Calculated properties

Within PBEsol, InGa3N2As2 in R3m (at 8 GPa) (remark: doubtful: the cell's symmetry or starting geometry may have kept it from a lower structure) is found to have an atomic volume of 16.3 A^3/atom.

Within r2SCAN, Rh$_{2}$GaAs in Pmc2$_{1}$ is found to have a theoretical density of 9.511 g/cm3, an avg. NN distance r$_{NN}$ of 2.452 Å, a unit-cell parameter a of 3.413 Å, a cell length b of 6.323 Å, a unit-cell parameter c of 5.670 Å and an average distance from the Ga site to its 6 nearest neighbors of 2.516 Å.

TiNb$_{3}$Ga$_{4}$ in Pmm2 was studied in LDA, where its DOS within ~0.2 eV of E$_{F}$ equals 0.416 states/eV per atom.

V$_{3}$Co$_{2}$Al in Fd$\bar{3}$m was studied in PBE, where its heat of formation equals -0.13 eV/atom.